DFT results

| compound | symmetry | system | functional | remark | result |
|---|---|---|---|---|---|
| AgAlGeO₄ | I-4 | (110) surface plane, outermost layer O, subsurface Ge, from the bulk band edges | r2SCAN | - | VBM depth below vacuum 7.50 eV |
| Hf₃BN₂ | Immm | (011) surface plane, outermost layer Hf, subsurface B | r2SCAN | - | E_vac − EF 3.11 eV |
| In2SbP | I-42d | (001) surface, ending in half a plane of In over SbP | r2SCAN+rVV10 | - | γ_surf 0.83 J/m2 |
| Tb₃Si₂S₈I | C2/c | (20-1) surface plane, outermost layer S, subsurface S and S | r2SCAN | - | surface relaxation Δz of the outer S atoms (relative to the slab center, outward positive) -0.02 Å |
| LiUN₂ | I4₁/amd | (103) surface plane, outermost layer U, subsurface N | r2SCAN | - | unoccupied surface-state depth (Ec − Ess) 0.18 eV; tensile surface stress τ averaged over in-plane directions 1.2 N/m |
| TlNdP₂S₇ | P2₁/c | (010) surface plane, outermost layer S, subsurface TlS, from the bulk band edges | r2SCAN+rVV10 | 4f levels left out | electron affinity χ 3.34 eV |
| Co2N | Pnnm | dilute Te solute | r2SCAN | it replaces Co | solution energy referenced to the solute chemical potential at saturation 4.62 eV; solute misfit volume 15.9 Å³ per solute atom |
| YBCO (Ba2YCu3O7) | - | (100) surface, ending in Ba2YO2 over Cu3O5 and, on the other side, ending in Cu3O5 over Ba2YO2 | r2SCAN | - | average surface energy of the two slab faces 1.43 J/m2; average tensile surface stress (τ11 + τ22)/2 1.7 N/m |
| alpha-quartz SiO₂ | P3₂21 | Mg_Si-Fᵢ pair | r2SCAN | Mg_Si–F_i can rearrange into a lower defect; F_i can rearrange into a lower defect | E_bind for (Mg_Si–Fᵢ)²⁻ from Mg_Si⁻ + Fᵢ⁻ (> 0 is attractive) 0.11 eV |
| RuZn₃ | I4/mmm | (101) surface plane, outermost layer a half layer of Zn, subsurface Zn, Zn and Ru | r2SCAN | - | γ_surf 1.71 J/m2 |
| Sr3GeO5 | P4/ncc | Ge vacancy | r2SCAN with HSE06 band edges | - | double donor level (+/2+) above Ev 0.60 eV; double donor level (+/2+) below Ec 4.03 eV; donor level (0/+) above Ev 0.85 eV; donor level (0/+) below Ec 3.77 eV; acceptor level (-/0) above Ev 1.90 eV; acceptor level (-/0) below Ec 2.72 eV |
| VPd2 | Immm | (110) surface, ending in VPd2 over VPd2 | r2SCAN | - | surface relaxation Δz of the outer Pd atoms (relative to the slab center, outward positive) -0.01 Å; surface relaxation Δz of the outer V atoms (relative to the slab center, outward positive) -0.06 Å |
| Ba2ZnS3 | Pnma | (101) surface, ending in Ba over 2 S and BaS | r2SCAN+rVV10 | - | surface relaxation Δz of the outer Ba atoms (relative to the slab center, outward positive) -0.36 Å |
| GaAl₃As₄ | P-43m | Asᵢ | HSE06 | - | transition level (-/+) above Ev 1.15 eV; transition level (-/+) below Ec 0.75 eV |
| ZnSi₀.₃₇₅Ge₀.₆₂₅N₂ | Pna2₁ | random mixed crystal | HSE06 | - | theoretical band gap Eg 3.90 eV |
| GaSiSe3 | P-31m | - | r2SCAN+rVV10 | - | single-layer electron affinity 4.40 eV; overall nucleus-to-nucleus thickness of the 2D sheet 3.32 Å; strain ε of the layer when freed from the bulk 0.0 %; stacking period per layer in the parent crystal 6.68 Å; shortest interatomic distance between layers 3.85 Å |
| Pd₅Ge | C2/m | (11-2) surface plane, outermost layer 2 Pd, subsurface PdGe | r2SCAN | - | γ_surf 1.29 J/m2 |
| V₃SiC | Pnma | (001) surface plane, outermost layer V, subsurface C, V and V and, on the other side, outermost layer Si, subsurface V | r2SCAN | - | average surface energy of the two slab faces 2.76 J/m2; average tensile surface stress (τ11 + τ22)/2 2.0 N/m |
| zircon-type HfSiO₄ | - | N_O-Ti_Hf pair | HSE06 | N_O–Ti_Hf(+4) may not be converged; the host may rearrange around N_O–Ti_Hf(+4) | total magnetic moment in charge state +4 1 Bohr magnetons |
| cubic K2TeCl6 | Fm-3m | (211) surface, ending in half a plane of Cl over KTeCl (out of K2TeCl2) and 4 Cl, from the bulk band edges | r2SCAN+rVV10 | - | electron affinity χ 3.69 eV |
| CuAl | Pmma | (101) surface plane, outermost layer Al, subsurface Cu | r2SCAN | - | surface relaxation Δz of the outer Al atoms (relative to the slab center, outward positive) -0.09 Å |
| Sc₂O₂S | P6₃/mmc | electron trapped by its own lattice distortion | r2SCAN | no self-trapped carrier was found | polaron binding energy 0.00 eV |
| Sr₂HfS₄ | Pbam | (021) surface plane, outermost layer a half layer of S, subsurface a half layer of S and Sr | r2SCAN+rVV10 | - | surface relaxation Δz of the outer S atoms (relative to the slab center, outward positive) -1.30 Å |
| AgZn2InTe4 | I-42m | Sn on In's site | HSE06 | - | donor level (0/+) above Ev 1.13 eV; donor level (0/+) below Ec 0.40 eV; acceptor level (-/0) above Ev 1.42 eV; acceptor level (-/0) below Ec 0.11 eV |